First-principles data

PBE run on orthorhombic Mn₂HfSi₂ (Pbcm) finished: net magnetic moment = 0.39 μB per atom
MACE-MPA-0 (machine-learned potential) run on orthorhombic Ba₂YCo₄O₈ (Cmmm) finished: shear modulus (Hill average) = 43.17 GPa, Young's modulus (Hill average) = 112.2 GPa
PBE run on rhombohedral LuGa₂AlO₆ (R3) finished: elastic constant C13 = 94.92 GPa, elastic constant C33 = 262.2 GPa, elastic constant C44 = 73.38 GPa, Poisson's ratio (Hill average) = 0.301, longitudinal speed of sound in a polycrystal = 6.397 km/s, transverse speed of sound in a polycrystal = 3.411 km/s
EAM (force field) run on rhombohedral TiCu (R3̄m) (remark: doubtful: it relaxed to a cell whose proportions differ from the given one's by over 8%) finished: elastic constant C44 = 32.57 GPa, Poisson's ratio (Hill average) = 0.355, longitudinal speed of sound in a polycrystal = 4.578 km/s, transverse speed of sound in a polycrystal = 2.171 km/s, elastic Debye temperature = 294.7 K [measured: Cu0.5Ti0.5 (alloy, amorphous): Debye temperature = 326 K (calorimetric, melt-spun ribbon, from low-temperature T^3 term, pulse calorimetry); TiCu (amorphous): Poisson's ratio = 0.36 (293 K)]
vdW-DF-cx run on orthorhombic PtNiSi₂ (Pmn2₁), +3% uniaxial strain along [010] finished: density of states within about 0.2 eV of the Fermi level = 0.299 states/eV per atom, energy relative to the unstrained cell = 5.881 meV/atom, uniaxial stress, positive in tension = 4.134 GPa
PBE run on AlCNi3 (Pm-3m) finished: density = 6.650 g/cm³, mean distance to the nearest neighbour = 2.043 Å, lattice constant a = 3.773 Å, mean distance from the Al site to its 12 nearest neighbours = 2.668 Å
PBEsol run on rhombohedral perovskite BiAlO₃, +1% biaxial strain in the (0001) plane finished: strain normal to the (0001) plane = -0.446 %
r2SCAN run on orthorhombic TaTiRu₂Co₂ (Imm2), -3% biaxial strain in the (010) plane finished: longest distance from Ru to its first shell of neighbours = 2.895 Å, strain normal to the (010) plane = 3.061 %
PBE+U run on monoclinic Sr₃Ni₂Ge₄O₁₄ (C2) finished: formation energy = -2.27 eV per atom
PBE run on Sn₂ZnO₃, 2D sheet, +2% biaxial strain in its plane finished: lowest optical phonon at the zone centre (negative if imaginary) = 36.16 cm⁻¹
PET-OMAD-S (machine-learned potential) run on orthorhombic NbTa₅ (Cmmm) finished: volume = 17.7 Å³ per atom
PET-OMAD-S (machine-learned potential) run on hexagonal Lu₂Sc₂Si₃ (P6̄m2) finished: volume = 24.7 Å³ per atom